First-principles data

According to DFT (PBEsol), Y$_{6}$Cu$_{6}$InGe$_{2}$ (No. 12) has a density of states N(E) averaged over approximately E$_{F}$ ± 0.4 eV of 0.651 states/eV per atom.
At the hybrid DFT (HSE06) level, MoAsP (Pca21) shows a density of states N(E) averaged over approximately E$_{F}$ ± 0.4 eV of 0.134 states/eV per atom.